First-principles data

Compound	Symmetry	Case	Theory	Remark	Result
Sr6AsP2At3	C2/m, #12	uniaxial ε_[100] = +2%, ε⊥ = 0	GGA-PBEsol	-	energy relative to the unstrained cell 2.439 meV/atom; uniaxial stress, positive in tension 1.152 GPa
Pb2ZnO2Cl2	C2/m, #12	ε_biax = +1.5% in the (001) plane	r²SCAN+rVV10	-	energy relative to the unstrained cell 2.838 meV/atom; mean in-plane stress, positive in tension 1.603 GPa
chalcopyrite MgSiN2	I-42d, #122	under biaxial strain of +2.4% in the (001) plane, other dimensions fixed	GGA-PBEsol	-	energy relative to the unstrained cell 14.52 meV/atom; mean in-plane stress, positive in tension 8.867 GPa
Pt4Cu3	R3, #146	uniaxially strained by -1.5% along [1-100]	PET-MAD-S 1.6 (machine-learned potential)	-	energy relative to the unstrained cell 1.546 meV/atom; uniaxial stress, positive in tension -2.385 GPa
BiTiF6	R-3, #148	uniaxial ε_[0001] = +1.5%, ε⊥ = 0	PET-OMat-S (machine-learned potential)	doubtful: it relaxed to a cell whose proportions differ from the given one's by over 8%	energy relative to the unstrained cell 0.319 meV/atom; uniaxial stress, positive in tension 0.425 GPa
UH2O4	Cmce, #64	ε_biax = +3% in the (100) plane	r²SCAN	-	energy relative to the unstrained cell 5.255 meV/atom; mean in-plane stress, positive in tension 2.325 GPa
ZrPtAl	P-62m, #189	uniaxially strained by -2% along [1-100]	r²SCAN	-	energy relative to the unstrained cell 2.549 meV/atom; uniaxial stress, positive in tension -2.103 GPa
GaVO4	Cmcm	+0.75% uniaxial strain along [100]	GGA-PBEsol	-	energy relative to the unstrained cell 0.360 meV/atom; uniaxial stress, positive in tension 1.459 GPa